Relaxed structures from a DFT study of a free-standing (10-10) film of 6 cation layers cut from wurtzite (P63mc) ZnO; 2×1 cell, bare, doped with 1 Ga for Zn and 1 N for O per 34 Å² cell

They can include metastable forms, forms that only their symmetry keeps from distorting, and reference structures, such as a clean host or a free molecule. Many lattices were held, and may come from another functional. Learned potentials proposed many of the starting structures, and made any amorphous part.

A film (1 Ga, 1 N, 23 O and 23 Zn atoms), relaxed in r2SCAN+rVV10:
48
Lattice="6.4613 0 0 0 5.2 0 0 0 28.8" pbc="T T F"
O 0.016 1.993 6.992
O 3.246 1.993 6.992
Zn 0.017 0.18 7.328
Zn 3.247 0.18 7.328
Zn 1.632 2.592 7.816
Zn 4.862 2.592 7.815
O 1.631 4.56 7.949
O 4.862 4.56 7.947
O 1.629 1.959 9.766
O 4.86 1.959 9.765
Zn 1.629 5.198 9.861
Zn 4.86 5.199 9.859
Zn 0.014 2.568 10.688
Zn 3.245 2.568 10.688
O 0.013 4.548 10.743
O 3.245 4.548 10.743
O 0.01 1.954 12.57
O 3.243 1.954 12.57
Zn 0.009 5.182 12.612
Zn 3.244 5.182 12.612
Zn 1.627 2.577 13.499
Zn 4.858 2.576 13.503
O 1.626 4.552 13.532
O 4.857 4.552 13.541
O 4.854 1.95 15.37
O 1.624 1.95 15.365
Zn 1.624 5.176 15.398
Zn 4.855 5.175 15.411
Zn 0.011 2.574 16.297
Zn 3.237 2.574 16.297
O 0.015 4.55 16.34
O 3.233 4.55 16.341
O 0.006 1.943 18.156
O 3.235 1.943 18.156
Zn 0.008 5.164 18.213
Zn 3.234 5.164 18.213
Zn 1.621 2.517 19.141
Zn 4.851 2.575 19.067
O 4.851 4.545 19.129
O 1.62 4.54 19.199
N 1.62 1.835 20.995
O 4.851 1.952 20.984
Ga 1.619 5.183 21.049
Zn 4.851 5.181 21.053
Zn 0.054 2.673 21.592
Zn 3.186 2.673 21.592
O 0.051 4.543 21.808
O 3.188 4.543 21.807

A film (1 Ga, 1 N, 23 O and 23 Zn atoms), relaxed in r2SCAN+rVV10:
48
Lattice="6.4613 0 0 0 5.2 0 0 0 28.9" pbc="T T F"
O 0.004 1.978 6.998
O 3.235 1.979 6.996
Zn 0.004 0.167 7.342
Zn 3.235 0.168 7.339
Zn 1.62 2.581 7.818
Zn 4.85 2.581 7.818
O 1.62 4.548 7.961
O 4.849 4.548 7.961
O 1.62 1.953 9.77
O 4.851 1.953 9.77
Zn 1.621 5.192 9.872
Zn 4.848 5.192 9.873
Zn 0.005 2.563 10.693
Zn 3.236 2.563 10.694
O 0.004 4.544 10.756
O 3.235 4.544 10.764
O 0.006 1.955 12.575
O 3.237 1.953 12.574
Zn 0.005 5.185 12.623
Zn 3.236 5.182 12.634
Zn 1.622 2.575 13.509
Zn 4.852 2.575 13.51
O 1.615 4.553 13.559
O 4.857 4.553 13.559
O 1.631 1.949 15.366
O 4.847 1.949 15.366
Zn 1.626 5.178 15.422
Zn 4.85 5.177 15.422
Zn 3.239 2.56 16.325
Zn 0.008 2.51 16.365
O 0.007 4.535 16.414
O 3.238 4.543 16.357
N 0.011 1.843 18.181
O 3.242 1.944 18.204
Ga 0.009 5.187 18.213
Zn 3.24 5.171 18.229
Zn 1.576 2.532 19.041
Zn 4.907 2.531 19.042
O 1.564 4.541 19.093
O 4.916 4.54 19.093
O 1.635 1.954 21.001
O 4.85 1.954 21.001
Zn 1.61 5.198 21.089
Zn 4.869 5.198 21.089
Zn 0.012 2.762 21.581
Zn 3.243 2.766 21.594
O 3.239 4.592 21.846
O 0.009 4.58 21.904

A film (1 Ga, 1 N, 23 O and 23 Zn atoms), relaxed in r2SCAN+rVV10:
48
Lattice="6.4613 0 0 0 5.2 0 0 0 28.9" pbc="T T F"
O 0.01 1.995 6.981
O 3.241 1.995 6.981
Zn 0.011 0.181 7.315
Zn 3.242 0.181 7.315
Zn 1.626 2.594 7.802
Zn 4.856 2.594 7.805
O 1.626 4.563 7.934
O 4.857 4.563 7.934
Zn 1.624 0.005 9.844
Zn 4.855 0.005 9.845
O 1.624 1.966 9.754
O 4.854 1.966 9.757
Zn 0.01 2.576 10.677
Zn 3.238 2.576 10.678
O 0.009 4.556 10.727
O 3.239 4.556 10.727
O 0.008 1.963 12.561
O 3.232 1.963 12.562
Zn 0.005 5.19 12.596
Zn 3.236 5.19 12.596
Zn 1.62 2.586 13.497
Zn 4.851 2.587 13.484
O 1.621 4.561 13.516
O 4.851 4.561 13.516
O 1.616 1.962 15.374
O 4.847 1.959 15.352
Zn 1.617 5.184 15.384
Zn 4.847 5.184 15.388
Zn 3.238 2.595 16.275
Zn 6.456 2.595 16.275
O 0.004 4.563 16.308
O 3.229 4.563 16.308
O 3.288 1.939 18.155
O 6.401 1.939 18.155
Zn 0.003 5.127 18.215
Zn 3.225 5.127 18.215
O 4.845 4.384 19.013
Ga 4.844 2.512 19.111
Zn 1.614 2.561 19.099
O 1.614 4.526 19.105
O 1.613 1.916 20.942
N 4.843 1.867 20.854
Zn 1.613 5.159 21.142
Zn 4.844 5.184 21.224
Zn 3.283 2.686 21.584
Zn 6.404 2.686 21.584
O 0.016 4.504 21.919
O 3.21 4.504 21.919

A film (1 Ga, 1 N, 23 O and 23 Zn atoms), relaxed in r2SCAN+rVV10:
48
Lattice="6.4613 0 0 0 5.2 0 0 0 29" pbc="T T F"
O 0.013 1.995 7.022
O 3.243 1.995 7.024
Zn 0.014 0.182 7.357
Zn 3.244 0.182 7.359
Zn 1.628 2.595 7.846
Zn 4.859 2.595 7.844
O 1.628 4.563 7.978
O 4.86 4.563 7.977
O 1.627 1.965 9.798
O 4.86 1.964 9.795
Zn 1.627 0.004 9.889
Zn 4.859 0.003 9.888
Zn 0.012 2.572 10.723
Zn 3.245 2.573 10.72
O 0.012 4.553 10.775
O 3.244 4.554 10.772
O 0.008 1.956 12.606
O 3.245 1.958 12.602
Zn 0.009 5.183 12.645
Zn 3.241 5.186 12.641
Zn 1.626 2.578 13.531
Zn 4.857 2.577 13.544
O 1.627 4.554 13.564
O 4.853 4.553 13.567
O 1.635 1.952 15.394
O 4.848 1.951 15.415
Zn 1.608 5.178 15.433
Zn 4.865 5.173 15.434
Zn 3.237 2.585 16.31
Zn 0.013 2.544 16.388
O 0.006 4.533 16.357
O 3.235 4.561 16.38
N 0.059 1.933 18.246
Zn 3.262 5.169 18.239
Zn 6.455 5.192 18.232
O 3.189 1.982 18.264
Ga 1.585 2.584 19.043
Zn 4.917 2.591 19.068
O 1.659 4.461 19.181
O 4.833 4.56 19.204
O 1.664 2.016 20.905
O 4.847 1.98 21.05
Zn 1.641 0.024 21.112
Zn 4.86 0.018 21.115
Zn 0.007 2.803 21.583
Zn 3.269 2.842 21.634
O 0.033 4.617 21.924
O 3.237 4.65 21.978

A film (1 Ga, 1 N, 23 O and 23 Zn atoms), relaxed in r2SCAN+rVV10:
48
Lattice="6.4613 0 0 0 5.2 0 0 0 28.9" pbc="T T F"
O 0.018 1.967 7.009
O 3.238 1.981 6.976
Zn 3.24 0.17 7.315
Zn 0.02 0.155 7.354
Zn 1.633 2.572 7.83
Zn 4.854 2.575 7.805
O 4.848 4.543 7.943
O 1.643 4.541 7.973
O 1.636 1.937 9.778
O 4.846 1.949 9.752
Zn 4.865 5.192 9.85
Zn 1.621 5.175 9.883
Zn 0.005 2.543 10.704
Zn 3.246 2.532 10.703
O 6.457 4.519 10.707
O 3.264 4.54 10.813
O 3.264 1.801 12.553
O 6.44 1.901 12.552
Zn 0.069 5.121 12.63
Ga 3.188 5.113 12.648
Zn 1.6 2.546 13.529
Zn 4.865 2.524 13.512
N 1.671 4.483 13.487
O 4.79 4.529 13.462
Zn 1.618 5.083 15.346
O 1.61 1.874 15.388
O 4.835 1.903 15.358
Zn 4.835 5.125 15.417
Zn 0.004 2.518 16.299
Zn 3.21 2.526 16.305
O 3.238 4.496 16.348
O 6.448 4.493 16.319
O 3.227 1.886 18.171
O 6.452 1.883 18.164
Zn 3.226 5.104 18.226
Zn 6.456 5.1 18.207
Zn 1.607 2.534 19.051
Zn 4.841 2.538 19.055
O 1.605 4.494 19.14
O 4.846 4.497 19.147
O 1.608 1.891 20.961
O 4.842 1.892 20.965
Zn 1.607 5.123 21.093
Zn 4.843 5.124 21.098
Zn 3.225 2.708 21.581
Zn 6.457 2.71 21.587
O 3.224 4.522 21.912
O 6.457 4.523 21.924

A film (1 Ga, 1 N, 23 O and 23 Zn atoms), relaxed in r2SCAN+rVV10:
48
Lattice="6.4613 0 0 0 5.2 0 0 0 28.9" pbc="T T F"
O 3.229 1.985 6.99
O 6.46 1.984 6.987
Zn 3.228 0.169 7.308
Zn 6.459 0.169 7.311
Zn 1.613 2.583 7.812
Zn 4.845 2.583 7.812
O 1.614 4.551 7.929
O 4.843 4.551 7.929
O 1.614 1.955 9.765
O 4.849 1.955 9.765
Zn 1.618 5.193 9.84
Zn 4.844 5.193 9.84
Zn 0.001 2.567 10.691
Zn 3.232 2.566 10.681
O 0.001 4.545 10.714
O 3.231 4.545 10.724
O 3.235 1.949 12.568
O 0.004 1.955 12.586
Zn 0.004 5.18 12.583
Zn 3.235 5.174 12.6
Zn 1.625 2.583 13.488
Zn 4.845 2.583 13.488
O 1.607 4.55 13.493
O 4.862 4.549 13.493
O 1.682 1.934 15.389
O 4.795 1.934 15.389
Zn 1.675 5.108 15.404
Zn 4.801 5.107 15.404
Zn 0.008 2.579 16.27
Ga 3.238 2.592 16.276
N 3.238 4.444 16.312
O 0.007 4.542 16.29
O 0.01 1.92 18.125
O 3.24 1.914 18.061
Zn 3.24 5.079 18.143
Zn 0.01 5.129 18.184
Zn 1.624 2.578 19.014
Zn 4.857 2.579 19.014
O 1.618 4.535 19.145
O 4.862 4.535 19.144
O 1.635 1.929 20.913
O 4.853 1.93 20.913
Zn 1.627 5.159 21.084
Zn 4.86 5.159 21.083
Zn 0.014 2.75 21.537
Zn 3.244 2.754 21.554
O 0.012 4.555 21.913
O 3.243 4.562 21.912

A film (1 Ga, 1 N, 23 O and 23 Zn atoms), relaxed in r2SCAN+rVV10:
48
Lattice="6.4613 0 0 0 5.2 0 0 0 28.9" pbc="T T F"
O 3.219 1.931 6.992
O 6.452 1.931 6.992
Zn 3.22 0.118 7.33
Zn 6.451 0.118 7.33
Zn 1.605 2.532 7.814
Zn 4.835 2.533 7.809
O 4.835 4.499 7.947
O 1.605 4.498 7.95
O 1.608 1.893 9.768
O 4.839 1.896 9.761
Zn 1.607 5.131 9.864
Zn 4.838 5.137 9.863
Zn 3.225 2.499 10.685
Zn 6.452 2.499 10.685
O 3.228 4.48 10.741
O 6.449 4.48 10.741
O 3.236 1.876 12.572
O 6.45 1.876 12.572
Zn 0.054 5.091 12.622
Zn 3.17 5.091 12.622
Zn 4.843 2.538 13.441
Zn 1.612 2.557 13.449
O 4.843 4.502 13.54
N 1.612 4.484 13.623
Ga 1.614 5.138 15.334
Zn 4.845 5.174 15.336
O 1.614 1.826 15.446
O 4.845 1.949 15.39
Zn 3.233 2.585 16.269
Zn 6.457 2.585 16.27
O 0.062 4.587 16.329
O 3.167 4.587 16.329
Zn 0.008 0.027 18.22
Zn 3.223 0.027 18.22
O 0.001 2.003 18.166
O 3.23 2.003 18.165
Zn 1.616 2.655 19.044
Zn 4.846 2.652 19.04
O 1.616 4.614 19.148
O 4.846 4.615 19.119
O 1.616 2.015 20.96
O 4.846 2.015 20.953
Zn 1.616 0.049 21.098
Zn 4.846 0.048 21.078
Zn 0 2.834 21.574
Zn 3.232 2.834 21.575
O 3.236 4.647 21.908
O 6.457 4.647 21.908
